DFT results

Q: What does HSE06@PBE give for a (100) slab of alpha-cristobalite silica [P4<sub>1</sub>2<sub>1</sub>2] (d<sub>slab</sub> = 7.4 Å)?
A: The ionization potential (IP) is 9.2 eV.
When SiO2 (amorphous) is measured, the ionisation energy is 9.4 eV.

Q: What does GGA-PBE give for a (110) slab of zirconium silicate (ZrSiO<sub>4</sub>) [F-43m] (d<sub>slab</sub> = 5.8 Å)?
A: The ionization potential (IP) is 5.3 eV.

Q: What does DFT-LDA give for the (100) surface of rutile HfO2 [P42/mnm] (12.0 Å film)?
A: The ionization potential (IP) is 8.0 eV.

Q: What does PBE+D3(BJ)+SOC give for a (10-10) slab of wurtzite aluminum arsenide [P6<sub>3</sub>mc] (d<sub>slab</sub> = 10.5 Å)?
A: The ionization potential (IP) is 5.3 eV.
Measurements on AlAs (F-43m) find an ionisation energy of 6 eV.